Within r2SCAN-D4//ωB97X-D3(BJ), the gas-phase conversion of Pt(CH3)2(CO)2 to Pt(CH3)I(CO)2 via protonolysis by HI with release of CH4 (remark: the same calculation in ωB97M-V missed its lab check on transition metals' reaction enthalpies) is found to have an enthalpy of reaction at 298 K of -132.7 kJ mol⁻¹.
the gas-phase conversion of TaF3I2 to TaF2I3 via protonolysis by HI with release of HF was studied in CCSD(T)//ωB97X-D3(BJ) (remark: the same calculation in ωB97M-V missed its lab check on transition metals' reaction enthalpies), where its enthalpy of reaction at 298 K equals 31.4 kJ mol⁻¹.
Within PBE0-D3(BJ)//ωB97X-D3(BJ), the gas-phase reaction of Ti(N(CH3)2)4 with SiH2Cl2 to form Ti(N(CH3)2)3(SiHCl2) and HN(CH3)2 (remark: not checked against measurements) is found to have an enthalpy of reaction at 298 K of 44.2 kJ mol⁻¹.
Within CCSD(T)//ωB97X-D3(BJ), the gas-phase conversion of SiHCl(OH)2 to SiH(OH)3 via protonolysis by H2O with release of HCl is found to have an enthalpy of reaction at 298 K of -13.0 kJ mol⁻¹.
the gas-phase protolysis WH2Cp2 + HBr → WH2CpBr + CpH was studied in r2SCAN-D4//ωB97X-D3(BJ) (remark: the same calculation in ωB97M-V missed its lab check on transition metals' reaction enthalpies), where its enthalpy of reaction at 298 K equals 108.9 kJ mol⁻¹.
Within CCSD(T)//ωB97X-D3(BJ), the gas-phase conversion of Al(OH)2Cl to Al(OH)3 via protonolysis by H2O with release of HCl is found to have an enthalpy of reaction at 298 K of 19.4 kJ mol⁻¹.
the gas-phase reaction Mo(N(CH3)2)4 + Si(OH)(NH2)3 → Mo(OSi(NH2)3)(N(CH3)2)3 + HN(CH3)2 (second reactant: a molecular model of a silanol on nitride; surface modeled: silicon nitride) was studied in r2SCAN-D4//ωB97X-D3(BJ) (remark: not checked against measurements; the new group bends back onto the metal, which a surface may not allow), where its enthalpy of reaction at 298 K equals -38.0 kJ mol⁻¹.
Within PBE0-D3(BJ)//ωB97X-D3(BJ), the gas-phase conversion of GeH3I to GeH2I2 via protonolysis by HI with release of H2 is found to have an enthalpy of reaction at 298 K of -65.5 kJ mol⁻¹.
Within r2SCAN-D4//ωB97X-D3(BJ), the gas-phase protolysis WBr4F + HF → WBr3F2 + HBr (remark: the same calculation in ωB97M-V missed its lab check on transition metals' reaction enthalpies; strong spin-orbit coupling is left out) is found to have an enthalpy of reaction at 298 K of -21.2 kJ mol⁻¹.
the gas-phase abstraction Ir(EtCp)(CO)2 + H → Ir(cyclo[C(CHCH3)CHCHCHCH])(CO)2 + H2 was studied in PW6B95-D3(BJ)//ωB97X-D3(BJ) (remark: the same calculation in ωB97M-V missed its lab check on transition metals' reaction enthalpies), where its enthalpy of reaction at 298 K equals -71.0 kJ mol⁻¹.
the gas-phase oxidative addition Ru(chd)(CO)2 + GeH4 → RuH(GeH3)(chd)(CO)2 (chd: 1,3-cyclohexadiene) was studied in r2SCAN-D4//ωB97X-D3(BJ) (remark: the same calculation in ωB97M-V missed its lab check on transition metals' reaction enthalpies; a species has a lower, rearranged form), where its enthalpy of reaction at 298 K equals -102.7 kJ mol⁻¹.
Within PW6B95-D3(BJ)//ωB97X-D3(BJ), the gas-phase protolysis Ti(N(CH3)2)3Cp + CH3OH → Ti(N(CH3)2)3(CH3O) + CpH (remark: the same calculation in ωB97M-V missed its lab check on transition metals' reaction enthalpies) is found to have an enthalpy of reaction at 298 K of 4.7 kJ mol⁻¹.
the gas-phase ligand-exchange reaction MoH2Cl3 + BH3 → MoH3Cl2 + BH2Cl was studied in CCSD(T)//ωB97X-D3(BJ) (remark: not checked against measurements), where its enthalpy of reaction at 298 K equals 3.1 kJ mol⁻¹.
the gas-phase ligand exchange PtH2(CH3)Cp + BH3 → PtH3Cp + BH2CH3 was studied in PBE0-D3(BJ)//ωB97X-D3(BJ) (remark: not checked against measurements), where its enthalpy of reaction at 298 K equals -85.9 kJ mol⁻¹.
the insertion channel of the gas-phase GeH2 + TiCl4 reaction leading to Ti(GeH2Cl)Cl3 was studied in ωB97M-V//ωB97X-D3(BJ) (remark: this method missed its lab check on transition metals' reaction enthalpies; the bond is only partly broken in the product), where its enthalpy of reaction at 298 K equals -93.0 kJ mol⁻¹, its Gibbs free energy of reaction at 100 °C and 1 bar equals -39.7 kJ mol⁻¹, its Gibbs free energy of reaction at 200 °C and 1 bar equals -25.0 kJ mol⁻¹, its Gibbs free energy of reaction at 300 °C and 1 bar equals -10.3 kJ mol⁻¹ and its Gibbs free energy of reaction at 400 °C and 1 bar equals 4.3 kJ mol⁻¹.
Within CCSD(T)//ωB97X-D3(BJ), the gas-phase abstraction Al(C2H5)3 + CF3 → Al(C2H4)(C2H5)2 + CHF3 is found to have an enthalpy of reaction at 298 K of -84.6 kJ mol⁻¹.